Calculations on monoclinic Sn<sub>4</sub>Pb<sub>4</sub>ZnMgTe<sub>10</sub> (Pm, No. 6) with DFT (r2SCAN) (remark: doubtful: it includes the strain energy of another functional's geometry) yield an energy of formation of -0.40 eV/atom.
With DFT (PBEsol), we obtain for triclinic HgZn<sub>3</sub>Ba<sub>8</sub>O<sub>12</sub> (P1, No. 1) an energy of formation of -2.23 eV/atom.
With MACE-MPA-0 (machine-learned potential), we obtain for monoclinic IrLi<sub>2</sub>I<sub>5</sub>Br (Cm, No. 8) (remark: doubtful: it includes the strain energy of another functional's geometry) an energy of formation of -0.75 eV/atom.
Calculations on a sheet of CoI3 (R-3) (1 layer) with DFT (r2SCAN) (remark: doubtful: it includes the strain energy of another functional's geometry) yield an energy of formation of -0.35 eV/atom.
With DFT (r2SCAN), we obtain for orthorhombic PdRuO<sub>4</sub> (Cmmm, No. 65) an energy of formation of -0.88 eV/atom.
With vdW-DF3-opt1, we obtain for tetragonal Pt<sub>5</sub>Nb<sub>4</sub> (I4/mmm, No. 139) (remark: doubtful: it includes the strain energy of another functional's geometry) an energy of formation of -0.50 eV/atom.
With DFT (r2SCAN), we obtain for orthorhombic GaNi<sub>2</sub>Y<sub>2</sub> (Immm, No. 71) an energy of formation of -0.57 eV/atom.
Calculations on monoclinic Sn<sub>2</sub>In<sub>3</sub>Ag<sub>2</sub> (C2/m, No. 12) with hybrid DFT (HSE06) (remark: doubtful: it includes the strain energy of another functional's geometry) yield an energy of formation of 0.08 eV/atom.